Relaxed structures from a DFT study of the reaction O-Mg(C5H5)* + H2O → O-Mg(OH)* + CpH (co-reactant's ligand exchange; following O-H* + MgCp2 → O-Mg(C5H5)* + CpH; the grafted Mg is bonded to two O and one OH of the surface) on hydroxylated monoclinic HfO2(-111), with 2.3 terminal OH and 2.3 bridging OH per nm²

They can include metastable forms, forms that only their symmetry keeps from distorting, and reference structures, such as a clean host or a free molecule. Many lattices were held, and may come from another functional. Learned potentials proposed many of the starting structures, and made any amorphous part.

A slab (5 C, 18 H, 36 Hf, 1 Mg and 79 O atoms), relaxed in r2SCAN+rVV10 with the first 45 atoms held:
139
Lattice="11.8704 0 0 -4.9449 11.0328 0 0 0 27.5" pbc="T T F"
H 5.751 0.775 6.004
H 0.148 4.439 6
H 6.411 8.122 6.001
O 6.536 0.742 6.556
O 0.933 4.409 6.553
O 7.196 8.091 6.554
H 7.313 2.317 6.789
H 1.708 5.995 6.787
H -3.897 9.674 6.787
O 7.827 3.063 7.194
O 2.221 6.74 7.193
O -3.384 10.418 7.194
O 10.59 0.437 7.717
O 4.985 4.115 7.717
O -0.62 7.793 7.717
O 4.18 0.523 7.891
O -1.425 4.201 7.891
O 4.84 7.878 7.891
O 1.743 1.992 8.309
Hf 9.5 2.307 8.263
O 8.008 5.67 8.308
Hf 3.895 5.984 8.263
O 2.403 9.348 8.307
Hf -1.71 9.662 8.263
Hf 6.26 0.164 8.485
O 8.253 0.694 8.528
Hf 3.756 2.563 8.468
Hf 0.655 3.841 8.484
O 2.648 4.372 8.528
Hf -1.849 6.241 8.467
Hf 6.92 7.519 8.484
O -2.957 8.05 8.527
Hf 4.416 9.918 8.467
Hf 0.508 0.409 8.787
Hf 6.774 4.087 8.787
Hf 1.168 7.764 8.787
O 5.817 2.116 9.188
O 0.213 5.793 9.187
O 6.478 9.47 9.187
O -0.556 2.245 9.378
O 5.71 5.923 9.378
O 0.104 9.6 9.378
O 8.502 3.201 9.728
O 2.897 6.879 9.728
O -2.708 10.556 9.728
O 3.72 2.787 10.438
O -1.9 6.46 10.429
O 4.356 10.134 10.438
O 6.628 0.165 10.793
O 1.012 3.83 10.78
O 7.269 7.509 10.781
O 0.202 0.3 10.939
O 6.475 3.968 10.947
O 0.867 7.662 10.94
Hf 5.5 1.975 11.293
Hf -0.11 5.659 11.287
Hf 6.135 9.345 11.306
Hf -0.274 2.283 11.528
Hf 5.996 5.962 11.539
Hf 0.4 9.648 11.549
O 4.219 0.415 11.552
O -1.394 4.095 11.569
O 4.877 7.765 11.599
O 9.616 1.685 11.7
Hf 8.51 3.494 11.747
O 4.028 5.354 11.7
O -1.576 9.038 11.695
Hf -2.69 10.851 11.744
Hf 2.899 7.187 11.767
Hf 8.373 0.096 12.023
Hf 2.761 3.799 11.98
Hf -2.852 7.474 11.969
O 1.776 1.803 12.321
O 8.036 5.481 12.337
O 2.412 9.166 12.372
O 1.625 5.631 12.491
O -3.973 9.302 12.495
O 7.223 1.942 12.569
O -1.073 6.665 12.838
O 4.556 2.929 12.888
O 5.186 10.323 12.867
O -0.252 2.623 13.537
O 6 6.243 13.567
O 0.386 10.025 13.57
O 8.823 3.563 13.902
O 3.2 7.18 13.91
O -2.381 10.874 13.891
O 8.046 0.013 14.147
O 2.435 3.694 14.063
O -3.187 7.348 14.076
Hf 1.476 1.701 14.44
Hf 7.742 5.389 14.484
Hf 2.08 9.09 14.574
Hf -3.62 9.315 14.725
O 0.249 0.125 14.819
Hf 7.648 1.977 14.785
Hf 4.499 3.24 14.839
O 0 5.092 14.75
Hf 1.992 5.618 14.785
Hf -1.115 6.895 14.797
O 6.263 8.752 14.77
O 6.523 3.801 14.928
Hf 5.141 10.559 14.899
Hf -1.241 3.507 15.012
Hf 4.988 7.162 15.022
O 0.883 7.449 14.957
Hf -0.616 10.792 15.113
O 5.662 1.451 15.219
O 9.699 1.623 15.362
O 4.073 5.249 15.425
O -1.592 8.914 15.401
O 3.239 1.689 15.468
O -2.34 5.357 15.568
O 3.906 8.969 15.566
O 1.085 10.028 16.048
O 0.409 2.686 16.089
O 6.686 6.394 16.099
H 0.937 3.43 16.489
H 7.181 7.12 16.527
O 1.708 5.006 16.717
O -3.972 9.029 16.768
O 7.644 1.659 16.883
H 6.599 9.965 17.136
O 5.819 10.607 17.085
H 11.178 0.449 17.153
H 8.548 1.569 17.198
Mg 6.158 0.508 17.279
H 2.501 4.991 17.261
H -3.202 9.011 17.345
H -2.026 10.978 17.397
C 3.829 0.161 17.952
H 3.801 2.398 18.009
C 4.242 1.471 18.351
H -0.403 9.18 18.593
C -0.35 10.256 18.69
C 5.277 1.331 19.289
C 0.566 10.968 19.484
H 5.812 2.139 19.771
H 1.298 10.535 20.153

A slab (5 C, 18 H, 36 Hf, 1 Mg and 79 O atoms), relaxed in r2SCAN+rVV10 with the first 45 atoms held:
139
Lattice="11.8704 0 0 -4.9449 11.0328 0 0 0 27.5" pbc="T T F"
H 5.751 0.775 6.004
H 0.148 4.439 6
H 6.411 8.122 6.001
O 6.536 0.742 6.556
O 0.933 4.409 6.553
O 7.196 8.091 6.554
H 7.313 2.317 6.789
H 1.708 5.995 6.787
H -3.897 9.674 6.787
O 7.827 3.063 7.194
O 2.221 6.74 7.193
O -3.384 10.418 7.194
O 10.59 0.437 7.717
O 4.985 4.115 7.717
O -0.62 7.793 7.717
O 4.18 0.523 7.891
O -1.425 4.201 7.891
O 4.84 7.878 7.891
O 1.743 1.992 8.309
Hf 9.5 2.307 8.263
O 8.008 5.67 8.308
Hf 3.895 5.984 8.263
O 2.403 9.348 8.307
Hf -1.71 9.662 8.263
Hf 6.26 0.164 8.485
O 8.253 0.694 8.528
Hf 3.756 2.563 8.468
Hf 0.655 3.841 8.484
O 2.648 4.372 8.528
Hf -1.849 6.241 8.467
Hf 6.92 7.519 8.484
O -2.957 8.05 8.527
Hf 4.416 9.918 8.467
Hf 0.508 0.409 8.787
Hf 6.774 4.087 8.787
Hf 1.168 7.764 8.787
O 5.817 2.116 9.188
O 0.213 5.793 9.187
O 6.478 9.47 9.187
O -0.556 2.245 9.378
O 5.71 5.923 9.378
O 0.104 9.6 9.378
O 8.502 3.201 9.728
O 2.897 6.879 9.728
O -2.708 10.556 9.728
O 3.719 2.785 10.439
O -1.9 6.46 10.428
O 4.355 10.131 10.44
O 6.628 0.165 10.793
O 1.013 3.829 10.782
O 7.268 7.51 10.78
O 0.202 0.3 10.94
O 6.475 3.966 10.947
O 0.866 7.663 10.939
Hf 5.5 1.974 11.293
Hf -0.111 5.659 11.287
Hf 6.134 9.344 11.308
Hf -0.273 2.282 11.529
Hf 5.996 5.96 11.536
Hf 0.399 9.649 11.549
O 4.219 0.416 11.555
O -1.392 4.095 11.57
O 4.878 7.764 11.605
O 9.615 1.685 11.697
Hf 8.512 3.494 11.747
O 4.027 5.354 11.698
O -1.577 9.04 11.697
Hf -2.691 10.854 11.745
Hf 2.898 7.188 11.765
Hf 8.373 0.095 12.026
Hf 2.761 3.796 11.982
Hf -2.852 7.475 11.968
O 1.775 1.802 12.329
O 8.039 5.482 12.333
O 2.409 9.166 12.373
O 1.627 5.633 12.489
O -3.974 9.304 12.496
O 7.224 1.94 12.57
O -1.073 6.669 12.834
O 4.56 2.928 12.89
O 5.189 10.328 12.87
O -0.255 2.612 13.539
O 6 6.225 13.563
O 0.383 10.03 13.571
O 8.824 3.568 13.9
O 3.198 7.184 13.908
O -2.398 10.871 13.896
O 8.045 0.007 14.149
O 2.435 3.695 14.064
O -3.187 7.345 14.075
Hf 1.467 1.701 14.456
Hf 7.746 5.385 14.482
Hf 2.077 9.095 14.579
O -0.001 5.097 14.734
O 6.259 8.741 14.739
Hf -3.626 9.312 14.726
Hf 7.655 1.978 14.781
Hf 4.501 3.24 14.839
Hf 1.99 5.623 14.779
Hf -1.116 6.895 14.795
O 0.243 0.118 14.884
O 6.526 3.799 14.932
Hf 5.153 10.572 14.903
Hf -1.234 3.507 15.017
Hf 4.988 7.156 15.005
O 0.88 7.454 14.951
Hf -0.622 10.79 15.113
O 5.666 1.452 15.236
O 9.7 1.622 15.334
O 4.072 5.248 15.421
O -1.596 8.916 15.403
O 3.243 1.686 15.46
O -2.337 5.357 15.571
O 3.898 8.962 15.588
O 0.431 2.725 16.069
O 6.682 6.395 16.097
O 1.08 10.033 16.054
H 0.952 3.469 16.475
H 7.185 7.121 16.516
O 1.705 5.039 16.717
O -3.975 9.002 16.769
O 7.673 1.65 16.878
H 6.604 9.886 17.13
O 5.698 10.348 17.109
H 8.58 1.568 17.188
Mg 6.144 0.552 17.252
H 2.499 5.014 17.258
H -3.201 9.005 17.342
H -2.022 10.979 17.431
H 5.075 9.699 17.46
C 3.837 0.189 17.968
H 3.764 2.424 17.983
C 4.231 1.514 18.336
H -0.349 9.235 18.644
C -0.313 10.314 18.715
C 5.281 1.415 19.26
C 5.544 0.028 19.482
H 5.809 2.242 19.715
H 1.347 10.656 20.152

A slab (5 C, 18 H, 36 Hf, 1 Mg and 79 O atoms), relaxed in r2SCAN+rVV10 with the first 45 atoms held:
139
Lattice="11.8704 0 0 -4.9449 11.0328 0 0 0 27.5" pbc="T T F"
H 5.751 0.775 6.004
H 0.148 4.439 6
H 6.411 8.122 6.001
O 6.536 0.742 6.556
O 0.933 4.409 6.553
O 7.196 8.091 6.554
H 7.313 2.317 6.789
H 1.708 5.995 6.787
H -3.897 9.674 6.787
O 7.827 3.063 7.194
O 2.221 6.74 7.193
O -3.384 10.418 7.194
O 10.59 0.437 7.717
O 4.985 4.115 7.717
O -0.62 7.793 7.717
O 4.18 0.523 7.891
O -1.425 4.201 7.891
O 4.84 7.878 7.891
O 1.743 1.992 8.309
Hf 9.5 2.307 8.263
O 8.008 5.67 8.308
Hf 3.895 5.984 8.263
O 2.403 9.348 8.307
Hf -1.71 9.662 8.263
Hf 6.26 0.164 8.485
O 8.253 0.694 8.528
Hf 3.756 2.563 8.468
Hf 0.655 3.841 8.484
O 2.648 4.372 8.528
Hf -1.849 6.241 8.467
Hf 6.92 7.519 8.484
O -2.957 8.05 8.527
Hf 4.416 9.918 8.467
Hf 0.508 0.409 8.787
Hf 6.774 4.087 8.787
Hf 1.168 7.764 8.787
O 5.817 2.116 9.188
O 0.213 5.793 9.187
O 6.478 9.47 9.187
O -0.556 2.245 9.378
O 5.71 5.923 9.378
O 0.104 9.6 9.378
O 8.502 3.201 9.728
O 2.897 6.879 9.728
O -2.708 10.556 9.728
O 3.703 2.77 10.435
O -1.907 6.44 10.432
O 4.36 10.12 10.435
O 6.612 0.16 10.783
O 1.006 3.828 10.787
O 7.271 7.505 10.781
O 0.207 0.296 10.938
O 6.471 3.97 10.938
O 0.863 7.655 10.939
Hf 5.49 1.976 11.29
Hf -0.112 5.658 11.291
Hf 6.155 9.334 11.289
Hf -0.27 2.275 11.539
Hf 5.996 5.953 11.538
O 4.221 0.413 11.597
O -1.382 4.088 11.612
O 4.888 7.769 11.618
Hf 0.387 9.64 11.56
O 9.617 1.681 11.673
Hf 8.512 3.492 11.748
O 4.02 5.363 11.681
O -1.588 9.035 11.68
Hf 2.904 7.186 11.755
Hf -2.691 10.848 11.761
Hf 8.355 0.11 11.985
Hf 2.756 3.798 11.979
Hf -2.853 7.469 11.978
O 1.772 1.794 12.347
O 8.031 5.467 12.344
O 2.419 9.166 12.34
O 7.227 1.945 12.529
O 1.635 5.639 12.498
O -3.973 9.304 12.506
O 4.551 2.988 12.847
O -1.068 6.676 12.832
O 5.212 10.367 12.834
O -0.284 2.523 13.567
O 5.982 6.195 13.571
O 0.362 9.92 13.586
O 8.801 3.521 13.914
O 3.204 7.228 13.928
O -2.402 10.88 13.948
O 2.422 3.673 14.062
O -3.204 7.318 14.069
O 3.107 11.019 14.091
Hf 1.476 1.682 14.493
Hf 7.737 5.36 14.5
Hf 2.065 9.069 14.52
O -0.01 5.057 14.72
O 6.231 8.747 14.715
Hf 7.591 1.941 14.778
Hf 4.489 3.221 14.805
Hf 1.981 5.612 14.781
Hf -1.123 6.879 14.795
Hf -3.617 9.277 14.777
Hf 5.169 10.571 14.793
O 5.611 1.411 14.872
O 0.237 0.092 14.992
Hf -1.251 3.469 15.025
O 6.511 3.779 14.988
Hf 5.004 7.133 15.019
O 0.886 7.425 14.969
Hf -0.588 10.807 15.171
O 9.663 1.571 15.407
O 4.051 5.251 15.41
O -1.575 8.872 15.363
O 3.246 1.715 15.538
O -2.342 5.328 15.569
O 3.918 9.028 15.66
O 1.121 10.019 16.02
O 0.416 2.713 16.089
O 6.684 6.396 16.091
H 0.935 3.467 16.483
H 7.195 7.159 16.478
O 1.692 5.022 16.717
O 7.923 8.723 16.717
O 7.474 1.538 16.846
H 8.391 1.567 17.148
H 3.611 9.51 17.135
H 2.499 4.962 17.237
H -3.18 8.699 17.297
H -2.12 10.921 17.251
Mg 1.612 10.984 17.595
C -1.192 10.879 17.819
O 3.348 9.997 17.988
H 4.167 2.02 18.126
H -0.94 8.705 18.264
C 4.385 0.992 18.381
C -0.689 9.734 18.489
H 3.597 9.449 18.736
C 5.278 0.553 19.377
C 0.255 10.155 19.43
H 5.869 1.19 20.025
H 0.809 9.513 20.106

A slab (5 C, 18 H, 36 Hf, 1 Mg and 79 O atoms), relaxed in r2SCAN+rVV10 with the first 45 atoms held:
139
Lattice="11.8704 0 0 -4.9449 11.0328 0 0 0 27.5" pbc="T T F"
H 5.751 0.775 6.004
H 0.148 4.439 6
H 6.411 8.122 6.001
O 6.536 0.742 6.556
O 0.933 4.409 6.553
O 7.196 8.091 6.554
H 7.313 2.317 6.789
H 1.708 5.995 6.787
H -3.897 9.674 6.787
O 7.827 3.063 7.194
O 2.221 6.74 7.193
O -3.384 10.418 7.194
O 10.59 0.437 7.717
O 4.985 4.115 7.717
O -0.62 7.793 7.717
O 4.18 0.523 7.891
O -1.425 4.201 7.891
O 4.84 7.878 7.891
O 1.743 1.992 8.309
Hf 9.5 2.307 8.263
O 8.008 5.67 8.308
Hf 3.895 5.984 8.263
O 2.403 9.348 8.307
Hf -1.71 9.662 8.263
Hf 6.26 0.164 8.485
O 8.253 0.694 8.528
Hf 3.756 2.563 8.468
Hf 0.655 3.841 8.484
O 2.648 4.372 8.528
Hf -1.849 6.241 8.467
Hf 6.92 7.519 8.484
O -2.957 8.05 8.527
Hf 4.416 9.918 8.467
Hf 0.508 0.409 8.787
Hf 6.774 4.087 8.787
Hf 1.168 7.764 8.787
O 5.817 2.116 9.188
O 0.213 5.793 9.187
O 6.478 9.47 9.187
O -0.556 2.245 9.378
O 5.71 5.923 9.378
O 0.104 9.6 9.378
O 8.502 3.201 9.728
O 2.897 6.879 9.728
O -2.708 10.556 9.728
O 3.719 2.786 10.438
O -1.901 6.459 10.429
O 4.356 10.134 10.439
O 6.628 0.165 10.794
O 1.011 3.83 10.781
O 7.269 7.509 10.782
O 0.202 0.299 10.94
O 6.474 3.968 10.948
O 0.866 7.662 10.941
Hf 5.5 1.974 11.293
Hf -0.111 5.658 11.287
Hf 6.135 9.345 11.307
Hf -0.274 2.282 11.528
Hf 5.996 5.962 11.539
Hf 0.399 9.648 11.55
O 4.219 0.416 11.554
O -1.394 4.095 11.571
O 4.877 7.765 11.601
O 9.616 1.685 11.701
Hf 8.509 3.494 11.747
O 4.027 5.355 11.699
O -1.576 9.038 11.696
Hf -2.69 10.851 11.744
Hf 2.898 7.187 11.766
Hf 8.373 0.096 12.024
Hf 2.76 3.799 11.979
Hf -2.852 7.474 11.969
O 1.776 1.803 12.322
O 8.036 5.48 12.338
O 2.412 9.165 12.371
O 1.625 5.632 12.492
O -3.973 9.302 12.497
O 7.222 1.941 12.569
O -1.073 6.665 12.839
O 4.556 2.93 12.887
O 5.185 10.322 12.868
O -0.253 2.621 13.538
O 5.999 6.241 13.568
O 0.385 10.021 13.57
O 8.822 3.561 13.903
O 3.199 7.18 13.91
O -2.381 10.875 13.893
O 8.046 0.013 14.147
O 2.433 3.694 14.062
O -3.188 7.347 14.077
Hf 1.475 1.701 14.44
Hf 7.742 5.388 14.485
Hf 2.08 9.088 14.573
Hf -3.62 9.315 14.724
O 0.248 0.125 14.82
Hf 7.645 1.977 14.787
Hf 4.498 3.24 14.837
O -0.001 5.091 14.754
Hf 1.991 5.618 14.785
Hf -1.116 6.894 14.799
O 6.263 8.752 14.772
O 6.522 3.801 14.931
Hf 5.141 10.558 14.9
Hf -1.242 3.505 15.012
Hf 4.987 7.162 15.022
O 0.883 7.448 14.959
Hf -0.616 10.793 15.115
O 5.66 1.45 15.214
O 9.695 1.623 15.369
O 4.072 5.248 15.425
O -1.592 8.913 15.4
O 3.238 1.693 15.471
O -2.342 5.355 15.57
O 3.905 8.968 15.566
O 1.086 10.026 16.047
O 0.409 2.685 16.09
O 6.685 6.393 16.101
H 0.937 3.429 16.489
H 7.18 7.12 16.525
O 1.711 5.005 16.717
O -3.972 9.033 16.769
O 7.635 1.663 16.887
H 6.606 9.965 17.133
O 5.821 10.605 17.087
H 11.177 0.448 17.153
H 8.54 1.576 17.2
Mg 6.163 0.493 17.284
H 2.51 4.984 17.252
H -3.201 9.019 17.346
H -2.046 10.99 17.362
C 3.81 0.139 17.926
H 3.823 2.374 18.032
C 4.245 1.431 18.356
H -0.46 9.131 18.525
C -0.392 10.203 18.65
C 5.269 1.252 19.3
C 0.528 10.88 19.467
H 5.811 2.04 19.806
H 1.248 10.418 20.13

A slab (12 H, 36 Hf, 1 Mg and 79 O atoms), relaxed in r2SCAN+rVV10 with the first 45 atoms held:
128
Lattice="11.8704 0 0 -4.9449 11.0328 0 0 0 27.5" pbc="T T F"
H 5.751 0.775 6.004
H 0.148 4.439 6
H 6.411 8.122 6.001
O 6.536 0.742 6.556
O 0.933 4.409 6.553
O 7.196 8.091 6.554
H 7.313 2.317 6.789
H 1.708 5.995 6.787
H -3.897 9.674 6.787
O 7.827 3.063 7.194
O 2.221 6.74 7.193
O -3.384 10.418 7.194
O 10.59 0.437 7.717
O 4.985 4.115 7.717
O -0.62 7.793 7.717
O 4.18 0.523 7.891
O -1.425 4.201 7.891
O 4.84 7.878 7.891
O 1.743 1.992 8.309
Hf 9.5 2.307 8.263
O 8.008 5.67 8.308
Hf 3.895 5.984 8.263
O 2.403 9.348 8.307
Hf -1.71 9.662 8.263
Hf 6.26 0.164 8.485
O 8.253 0.694 8.528
Hf 3.756 2.563 8.468
Hf 0.655 3.841 8.484
O 2.648 4.372 8.528
Hf -1.849 6.241 8.467
Hf 6.92 7.519 8.484
O -2.957 8.05 8.527
Hf 4.416 9.918 8.467
Hf 0.508 0.409 8.787
Hf 6.774 4.087 8.787
Hf 1.168 7.764 8.787
O 5.817 2.116 9.188
O 0.213 5.793 9.187
O 6.478 9.47 9.187
O -0.556 2.245 9.378
O 5.71 5.923 9.378
O 0.104 9.6 9.378
O 8.502 3.201 9.728
O 2.897 6.879 9.728
O -2.708 10.556 9.728
O 3.71 2.774 10.438
O -1.905 6.45 10.429
O 4.361 10.128 10.434
O 6.616 0.169 10.789
O 1.009 3.823 10.786
O 7.271 7.507 10.776
O 0.203 0.298 10.936
O 6.471 3.967 10.943
O 0.864 7.66 10.943
Hf 5.492 1.975 11.29
Hf -0.11 5.659 11.288
Hf 6.152 9.333 11.287
Hf -0.276 2.276 11.535
Hf 5.995 5.957 11.54
O 4.218 0.413 11.579
O -1.386 4.09 11.593
O 4.885 7.767 11.604
Hf 0.395 9.646 11.576
O 9.608 1.685 11.681
Hf 8.511 3.498 11.745
O 4.026 5.351 11.695
O -1.579 9.038 11.701
Hf 2.902 7.188 11.761
Hf -2.691 10.848 11.755
Hf 8.353 0.106 11.992
Hf 2.756 3.793 11.98
Hf -2.852 7.474 11.973
O 1.766 1.792 12.344
O 8.032 5.476 12.337
O 2.43 9.168 12.344
O 1.631 5.634 12.487
O -3.974 9.306 12.494
O 7.219 1.951 12.561
O -1.072 6.668 12.828
O 5.204 10.36 12.834
O 4.552 2.934 12.878
O -0.288 2.539 13.561
O 5.99 6.225 13.566
O 0.397 9.993 13.594
O 8.826 3.546 13.903
O 3.208 7.192 13.916
O -2.415 10.875 13.944
O 8.05 0.017 14.105
O 2.42 3.684 14.053
O -3.189 7.33 14.065
Hf 1.459 1.685 14.481
Hf 7.739 5.387 14.491
Hf 2.086 9.078 14.554
O -0.006 5.065 14.713
O 6.255 8.745 14.7
Hf 7.65 1.977 14.763
Hf 4.493 3.241 14.823
Hf 1.989 5.614 14.769
Hf -1.114 6.877 14.79
Hf -3.633 9.282 14.778
Hf 5.158 10.555 14.795
O 6.52 3.795 14.925
O 0.886 7.427 14.937
O 0.23 0.097 14.998
Hf -1.241 3.491 15.028
Hf 4.998 7.158 15.024
O 5.672 1.44 15.193
Hf -0.657 10.753 15.193
O 9.666 1.587 15.402
O 4.063 5.239 15.413
O -1.57 8.877 15.377
O 3.225 1.729 15.499
O -2.337 5.337 15.57
O 3.95 9.016 15.568
O 1.153 9.973 16.049
O 0.42 2.724 16.089
O 6.686 6.401 16.085
H 0.944 3.483 16.471
H 7.2 7.154 16.488
O 1.691 5.024 16.707
O 7.953 8.72 16.716
O 7.592 1.748 16.932
Mg 6.134 0.545 17.077
H 8.502 1.672 17.232
H 2.489 4.995 17.243
O 4.259 0.156 17.343
H -3.122 8.704 17.256
H 3.592 0.833 17.493

A slab (12 H, 36 Hf, 1 Mg and 79 O atoms), relaxed in r2SCAN+rVV10 with the first 45 atoms held:
128
Lattice="11.8704 0 0 -4.9449 11.0328 0 0 0 27.5" pbc="T T F"
H 5.751 0.775 6.004
H 0.148 4.439 6
H 6.411 8.122 6.001
O 6.536 0.742 6.556
O 0.933 4.409 6.553
O 7.196 8.091 6.554
H 7.313 2.317 6.789
H 1.708 5.995 6.787
H -3.897 9.674 6.787
O 7.827 3.063 7.194
O 2.221 6.74 7.193
O -3.384 10.418 7.194
O 10.59 0.437 7.717
O 4.985 4.115 7.717
O -0.62 7.793 7.717
O 4.18 0.523 7.891
O -1.425 4.201 7.891
O 4.84 7.878 7.891
O 1.743 1.992 8.309
Hf 9.5 2.307 8.263
O 8.008 5.67 8.308
Hf 3.895 5.984 8.263
O 2.403 9.348 8.307
Hf -1.71 9.662 8.263
Hf 6.26 0.164 8.485
O 8.253 0.694 8.528
Hf 3.756 2.563 8.468
Hf 0.655 3.841 8.484
O 2.648 4.372 8.528
Hf -1.849 6.241 8.467
Hf 6.92 7.519 8.484
O -2.957 8.05 8.527
Hf 4.416 9.918 8.467
Hf 0.508 0.409 8.787
Hf 6.774 4.087 8.787
Hf 1.168 7.764 8.787
O 5.817 2.116 9.188
O 0.213 5.793 9.187
O 6.478 9.47 9.187
O -0.556 2.245 9.378
O 5.71 5.923 9.378
O 0.104 9.6 9.378
O 8.502 3.201 9.728
O 2.897 6.879 9.728
O -2.708 10.556 9.728
O 3.71 2.773 10.439
O -1.905 6.449 10.429
O 4.361 10.129 10.434
O 6.615 0.17 10.789
O 1.009 3.822 10.787
O 7.271 7.505 10.775
O 0.203 0.298 10.936
O 6.472 3.967 10.943
O 0.864 7.66 10.942
Hf 5.491 1.976 11.291
Hf -0.11 5.66 11.288
Hf 6.151 9.332 11.286
Hf -0.275 2.275 11.535
Hf 5.995 5.956 11.54
O 4.218 0.413 11.583
O -1.386 4.09 11.594
O 4.884 7.767 11.605
Hf 0.394 9.646 11.575
O 9.608 1.686 11.681
Hf 8.511 3.498 11.746
O 4.025 5.352 11.694
O -1.579 9.037 11.698
Hf 2.901 7.188 11.76
Hf -2.693 10.846 11.755
Hf 8.353 0.106 11.991
Hf 2.756 3.794 11.982
Hf -2.852 7.474 11.973
O 1.768 1.789 12.348
O 8.034 5.476 12.339
O 2.429 9.17 12.341
O 1.631 5.635 12.486
O -3.976 9.302 12.493
O 7.217 1.95 12.564
O -1.07 6.671 12.829
O 5.205 10.361 12.833
O 4.557 2.938 12.878
O -0.288 2.539 13.561
O 5.991 6.222 13.565
O 0.391 9.988 13.596
O 8.828 3.545 13.905
O 3.207 7.19 13.915
O -2.421 10.855 13.94
O 8.052 0.018 14.103
O 2.417 3.688 14.054
O -3.181 7.334 14.069
Hf 1.461 1.681 14.484
Hf 7.739 5.385 14.492
Hf 2.089 9.078 14.555
O -0.008 5.068 14.712
O 6.256 8.742 14.694
Hf 7.657 1.975 14.768
Hf 4.492 3.246 14.822
Hf 1.987 5.616 14.772
Hf -1.113 6.879 14.791
Hf -3.637 9.279 14.784
Hf 5.159 10.553 14.794
O 6.524 3.79 14.922
O 0.885 7.428 14.942
O 0.23 0.093 15.002
Hf -1.237 3.491 15.027
Hf 4.997 7.155 15.022
O 5.672 1.438 15.225
Hf -0.666 10.767 15.179
O 9.667 1.586 15.401
O 3.247 1.716 15.447
O 4.061 5.24 15.414
O -1.57 8.883 15.417
O -2.337 5.339 15.572
O 3.956 9.012 15.565
O 1.182 9.978 16.048
O 0.423 2.724 16.084
O 6.682 6.395 16.083
H 0.947 3.477 16.476
H 7.193 7.152 16.484
O 1.688 5.031 16.709
O 7.928 8.696 16.718
O 7.596 1.756 16.937
Mg 6.114 0.575 17.056
H 8.502 1.67 17.245
H 2.484 4.987 17.247
O 4.223 0.117 17.342
H -3.15 8.659 17.261
H -0.79 10.308 17.806

A slab (12 H, 36 Hf, 1 Mg and 79 O atoms), relaxed in r2SCAN+rVV10 with the first 45 atoms held:
128
Lattice="11.8704 0 0 -4.9449 11.0328 0 0 0 27.5" pbc="T T F"
H 5.751 0.775 6.004
H 0.148 4.439 6
H 6.411 8.122 6.001
O 6.536 0.742 6.556
O 0.933 4.409 6.553
O 7.196 8.091 6.554
H 7.313 2.317 6.789
H 1.708 5.995 6.787
H -3.897 9.674 6.787
O 7.827 3.063 7.194
O 2.221 6.74 7.193
O -3.384 10.418 7.194
O 10.59 0.437 7.717
O 4.985 4.115 7.717
O -0.62 7.793 7.717
O 4.18 0.523 7.891
O -1.425 4.201 7.891
O 4.84 7.878 7.891
O 1.743 1.992 8.309
Hf 9.5 2.307 8.263
O 8.008 5.67 8.308
Hf 3.895 5.984 8.263
O 2.403 9.348 8.307
Hf -1.71 9.662 8.263
Hf 6.26 0.164 8.485
O 8.253 0.694 8.528
Hf 3.756 2.563 8.468
Hf 0.655 3.841 8.484
O 2.648 4.372 8.528
Hf -1.849 6.241 8.467
Hf 6.92 7.519 8.484
O -2.957 8.05 8.527
Hf 4.416 9.918 8.467
Hf 0.508 0.409 8.787
Hf 6.774 4.087 8.787
Hf 1.168 7.764 8.787
O 5.817 2.116 9.188
O 0.213 5.793 9.187
O 6.478 9.47 9.187
O -0.556 2.245 9.378
O 5.71 5.923 9.378
O 0.104 9.6 9.378
O 8.502 3.201 9.728
O 2.897 6.879 9.728
O -2.708 10.556 9.728
O 3.709 2.768 10.437
O -1.91 6.444 10.431
O 4.36 10.142 10.442
O 6.626 0.164 10.797
O 1.008 3.821 10.781
O 7.265 7.519 10.785
O 0.209 0.298 10.945
O 6.473 3.97 10.943
O 0.862 7.651 10.936
Hf 5.499 1.975 11.294
Hf -0.116 5.656 11.291
Hf 6.134 9.352 11.32
Hf -0.264 2.273 11.542
Hf 5.994 5.964 11.54
Hf 0.392 9.645 11.52
O 4.223 0.415 11.591
O -1.383 4.091 11.609
O 4.877 7.765 11.603
O 9.624 1.689 11.696
Hf 8.513 3.506 11.743
O 4.02 5.351 11.673
Hf 2.907 7.162 11.743
O -1.588 9.039 11.67
Hf -2.695 10.846 11.764
Hf 8.394 0.099 12.036
Hf 2.758 3.783 11.982
Hf -2.86 7.48 11.975
O 8.016 5.494 12.336
O 2.417 9.154 12.332
O 1.787 1.791 12.352
O 7.246 1.944 12.542
O 1.63 5.613 12.494
O -3.98 9.309 12.526
O -1.078 6.679 12.833
O 4.555 2.993 12.853
O 5.191 10.334 12.885
O -0.243 2.545 13.558
O 5.97 6.231 13.58
O 0.359 9.912 13.551
O 8.78 3.59 13.884
O 3.193 7.179 13.89
O -2.392 10.882 13.943
O 2.436 3.648 14.087
O -3.199 7.343 14.077
O 3.102 11.009 14.183
Hf 2.053 8.987 14.446
Hf 1.494 1.679 14.512
Hf 7.72 5.395 14.5
Hf 7.599 1.987 14.737
O -0.009 5.081 14.71
O 5.621 1.409 14.785
Hf 4.493 3.202 14.82
Hf 1.98 5.594 14.779
Hf -1.133 6.887 14.797
O 6.206 8.762 14.821
Hf -3.621 9.292 14.803
O 0.249 0.107 15.015
Hf -1.257 3.497 14.986
O 6.508 3.791 15.014
O 0.876 7.411 14.957
Hf 5.176 10.577 14.966
Hf 4.972 7.138 15.051
Hf -0.523 10.793 15.097
O 9.652 1.687 15.323
O 4.049 5.243 15.418
O -1.556 8.909 15.402
O 3.279 1.662 15.595
O -2.35 5.351 15.568
O 3.752 8.939 15.643
O 1.126 9.995 16.045
O 0.4 2.725 16.087
O 6.667 6.398 16.099
H 0.913 3.478 16.487
H 7.181 7.161 16.49
O 1.682 5.036 16.721
O -3.883 8.669 16.726
O 7.427 1.435 16.806
Mg 2.826 10.504 16.847
O 4.774 10.678 17.094
H 2.488 4.976 17.243
H -3.071 8.596 17.235
H 8.18 1.837 17.256
H 10.148 0.424 17.464
